According to RPBE//rev-vdW-DF2, (CH3)2NNH2 on Cp-precovered Ir(111) (1.9 Cp/nm²) (1.61 nm² cell) (remark: the same calculation in rev-vdW-DF2 missed its lab check on clean surfaces; the layer has a lower arrangement that the search missed) has an adsorbate binding energy (negative = attractive) of 0.06 eV.

According to rev-vdW-DF2, NH-precovered Mo(321) (12.6 NH per nm²) with adsorbed MoO2I2 (1.11 nm² cell) (remark: this method missed its lab check on clean surfaces; it may split as it lands) has an adsorbate binding energy (negative = attractive) of -4.07 eV.

At the r2SCAN+rVV10 level, TaCl5/fluorinated m-ZrO2(-111) (18.0 F nm⁻²) (coverage 0.75 per nm², intact) (remark: not checked against measurements; the surface is metastable, as it has a lower form; a bond of the surface opens) shows an electronic adsorption energy ΔE_ads, exothermic negative of -1.01 eV.

According to HSE06-D3//r2SCAN+rVV10, atomic Br adsorbed on bare monoclinic HfO2(-111) (coverage 0.76 per nm²) (remark: not checked against measurements) has an electronic adsorption energy ΔE_ads, exothermic negative of -1.19 eV and an adsorption energy using one-half the total energy of free Br2 as the zero of -0.04 eV.

According to RPBE-D3//r2SCAN+rVV10, C2H6 on the GaN(0001) surface with 3/4 ML NH2 and 1/4 ML NH3 on the top Ga atoms (coverage 0.95 per nm², intact) (remark: not checked against measurements; the slab has an unscreened polarization field) has an electronic adsorption energy ΔE_ads, exothermic negative of -0.22 eV.

At the rev-vdW-DF2 level, Ru(CO)4 adsorbed on Ru(0001) with an O precoverage of 10.1 nm⁻² (1.59 nm² cell) (remark: this method missed its lab check on clean surfaces; a ligand is bound by another atom than usual) shows an adsorbate binding energy (negative = attractive) of -2.77 eV.

At the rev-vdW-DF2//r2SCAN+rVV10 level, EtOH adsorbed on bare rutile GeO2(110) (coverage 0.93 per nm², intact) (remark: depends on the slab's thickness) shows an electronic adsorption energy ΔE_ads, exothermic negative of -1.60 eV.

At the RPBE//rev-vdW-DF2 level, Ru(acac)3 adsorbed on the mixed Al/Ru-terminated (110) surface of RuAl (acac: acetylacetonate) (remark: the same calculation in rev-vdW-DF2 missed its lab check) shows an adsorbate binding energy (negative = attractive) of 0.01 eV and a ΔE_f [Ru(s), CH4(g), H2O(g), H2(g) reference] of 19.98 eV.

At the rev-vdW-DF2//r2SCAN+rVV10 level, SiHMe3 adsorbed on bare In0.5Ga0.5As(110) (coverage 0.69 per nm², intact) (remark: the same calculation in r2SCAN+rVV10 missed its lab check; the alloy is an ordered stand-in) shows an electronic adsorption energy ΔE_ads, exothermic negative of -0.56 eV.

At the rev-vdW-DF2 level, TiF4 adsorbed at the bare (100) face of cubic TaN, distorted (coverage 0.65 per nm², intact) (remark: the same calculation in r2SCAN+rVV10 missed its lab check; the thin slab distorts; the surface is metastable, as it has a lower form) shows an electronic adsorption energy ΔE_ads, exothermic negative of -3.37 eV.

At the r2SCAN+rVV10//rev-vdW-DF2 level, IrCl(CO)3 adsorbed on the mixed aluminum/iridium-terminated (110) face of IrAl already covered with 5.9 chlorine atoms per square nanometer (1.02 nm² cell) (remark: the same calculation in rev-vdW-DF2 missed its lab check on clean surfaces; the layer rearranges into a higher form than its reference, and a lower one may exist; an adsorbed state may be short-lived) shows an adsorbate binding energy (negative = attractive) of -2.37 eV.

At the RPBE//rev-vdW-DF2 level, Rh(hfac)(CO)2 adsorbed on Rh(211) precovered with 5.6 CO per nm² (1.78 nm² cell, hfac: hexafluoroacetylacetonate) (remark: the same calculation in rev-vdW-DF2 missed its lab check on clean surfaces) shows an adsorbate binding energy (negative = attractive) of 1.40 eV.